dissociation of adsorbed SiH2OC(CF3)(CHC(CF3)(O)) into adsorbed SiHOC(CF3)(CHC(CF3)(O)) and an adsorbed H atom on the (100) surface of Ir by r2SCAN+rVV10//rev-vdW-DF2 (remark: the same calculation in rev-vdW-DF2 missed its lab check; no saddle was found on the path) => energy of the proposed path's top above the adsorbed reactant 0.14 eV